DFT results

GFN1-xTB (tight binding) gives anatase TiO2 (#141) (-2% (100) biaxial strain) (remark: doubtful) a me* of 1.06 m₀. When unstrained TiO2 (anatase, I41/amd) is measured, the electron mass is 1 m_e (approximate).
PBEsol predicts that rhombohedral Ge1 Mg2 O6 Ti1 (#146) (-0.8% axial strain in the [0001] direction) has a me* of 1.36 m₀.